Calculated properties

Compound & Symmetry & System & Functional & Remark & Result & experiment \\
\hline
LiPt$_{2}$Sn & P6$_{3}$/mmc, hexagonal & - & PBE & - & formation energy -0.48 eV per atom & - \\
Hf$_{3}$ZrN$_{4}$ & Imm2, orthorhombic & - & PBE & - & volume 11.8 Å³ per atom & - \\
hexagonal ZnSe (10$\bar{1}$0) & - & 3.4 Å thin film & PBEsol & - & calculated band gap 2.28 eV & bulk ZnSe (wurtzite, P63mc): band gap = 2.8 eV \\
Hf2Ti2NbC5 & Imm2 & - & LDA & - & calculated band gap 0.00 eV & - \\
ScAl$_{2}$InO$_{6}$ & R3, rhombohedral & neutral Al vacancy ($\mathrm{V_{Al}}$) (site 1 of 2), 40-atom supercell & MS2 & - & net spin moment of the cell 3 μB; largest spin moment on one atom 0.515 μB & - \\
CoNiSe$_{4}$ (110) & P2/m, monoclinic & 5.8 Å thin film & PET-OMat-S (machine-learned potential) & - & surface energy 0.27 J/m² & - \\
SnSiO$_{4}$ (010) & Cmmm, orthorhombic & 6.4 Å thin film & HSE06@PBE & - & calculated smallest direct gap 3.499 eV & - \\
RhCo$_{2}$Ni$_{2}$ & Immm, orthorhombic & - & LDA & - & density of states within about 0.4 eV of the Fermi level 1.395 states/eV per atom; spin polarisation near the Fermi level -32.84 %; largest spin moment on one atom 1.666 μB & - \\
Zr$_{6}$AlSn & Pm$\bar{3}$, cubic & neutral Zr-on-Sn antisite defect ($\mathrm{Zr_{Sn}}$), 32-atom host supercell, chemical potentials taken from the elemental phases & LDA & doubtful: it includes the strain energy of another functional's geometry & formation energy 1.38 eV & - \\
Ga$_{3}$AlPAs$_{3}$ (010) & Cm, monoclinic & 6.0 Å thin film & r²SCAN & - & ionization energy 5.45 eV & - \\
ScZnInO$_{4}$ & R3m, rhombohedral & neutral interstitial Cu ($\mathrm{Cu_{i}}$), 28-atom supercell & PBE & doubtful & net spin moment of the cell 0.105 μB; largest spin moment on one atom 0.020 μB & - \\
Al4P2AsSb & Cm & - & PET-OMAD-S (machine-learned potential) & - & volume 23.0 Å³ per atom & - \\